When C2H2* → 2 CH* on O-precovered Ru(0001) (3.9 O/nm²) (lateral cell area: 1.02 nm²) is calculated with RPBE//rev-vdW-DF2 (remark: any barrier to entering the layer is left out), the transition-state energy referenced to the vapor-phase reactant is -0.98 eV. When the reaction SiH4* → SiH3* + H* on Mo(110) precovered with 7.1 F per nm² (1.12 nm² cell) is calculated with optB88-vdW//rev-vdW-DF2 (remark: the same calculation in rev-vdW-DF2 missed its lab check on clean surfaces' barriers; the layer rearranges into a higher form than its reference, and a lower one may exist), the transition-state energy referenced to the vapor-phase reactant is -1.53 eV.